{"formula": "In3Al2AsSb4", "sg": "I-4m2", "case": "(100) surface, 4.5 Å film", "xc": "GGA-PBEsol", "surface energy [J/m²]": 0.4}
{"formula": "Ir2Si", "sg": "Pnma", "case": "Li substituting for Si, 1 in 8", "xc": "GGA-PBEsol", "density of states within about 0.4 eV of the Fermi level [states/eV per atom]": 0.485}
{"formula": "(110)-oriented ZrPtPdIn surface", "sg": "F-43m", "case": "4.6 Å film", "xc": "r2SCAN+SOC", "work function [eV]": 4.1}
{"formula": "(101)-oriented ZrV2Ga4 surface", "sg": "I4/mmm", "case": "12.0 Å film", "xc": "HSE", "remark": "doubtful: it includes the strain energy of another functional's geometry", "surface energy [J/m²]": 1.7}
{"formula": "TiVN", "sg": "Cmmm", "xc": "vdW-DF-cx", "density of states within about 0.4 eV of the Fermi level [states/eV per atom]": 0.729}
{"formula": "(101)-oriented Y5PdCu4 surface", "sg": "P4/mmm", "case": "10.1 Å film", "xc": "HISS", "remark": "doubtful: it includes the strain energy of another functional's geometry", "surface energy [J/m²]": 1.4}
{"formula": "(010)-oriented Ti5Nb surface", "sg": "Amm2", "case": "4.9 Å film", "xc": "r2SCAN+D3(BJ)-ATM", "density of states within about 0.2 eV of the Fermi level [states/eV per atom]": 1.590}
{"formula": "(11-20)-oriented Co4PtNi surface", "sg": "P6/mmm", "case": "6.0 Å film", "xc": "GGA-PBEsol", "surface energy [J/m²]": 2.3}
{"formula": "Nb2PtSi2", "sg": "P4/mbm", "xc": "rev-vdW-DF2", "density of states within about 0.4 eV of the Fermi level [states/eV per atom]": 0.559}
{"formula": "1T-HfTe2", "sg": "P-3m1", "case": "Se substituting for Te, 1 in 18", "xc": "r2SCAN+D3(BJ)", "substitution energy [eV]": -0.8}
{"formula": "Zr4TaN4", "sg": "I4/m", "xc": "GGA-PBEsol", "density of states within about 0.4 eV of the Fermi level [states/eV per atom]": 0.326}
{"formula": "Te2Se", "sg": "R3m", "case": "neutral Te vacancy (6-fold site), 48-atom cell", "xc": "LDA", "calculated widest gap near the Fermi level [eV]": 0.395, "calculated gap between filled and empty levels [eV]": 0.395}
{"formula": "ScRhAu2", "sg": "P4/mmm", "case": "neutral Sc vacancy, 32-atom cell", "xc": "GGA-PBEsol", "density of states within about 0.4 eV of the Fermi level [states/eV per atom]": 0.375}
{"formula": "(10-10)-oriented BaTiV2O8 surface", "sg": "P-3m1", "case": "9.5 Å film", "xc": "GGA-PBEsol", "calculated band gap [eV]": 2.4}
{"formula": "Pt2Cu3", "sg": "C2/m", "xc": "vdW-DF3-opt1", "density of states within about 0.4 eV of the Fermi level [states/eV per atom]": 0.613}
{"formula": "SrRh2Zn", "case": "(11-20)-oriented film, about 11 Å thick (on the ordered crystal's own axes), with Co for the outermost Rh", "xc": "r²SCAN", "net magnetic moment [μB per atom]": 0.4}